Computed values

[r²SCAN] tetragonal Mn2FeS3(001) slab (space group I-4m2, no. 119) (remark: may be polar): surface energy = 0.76 J/m2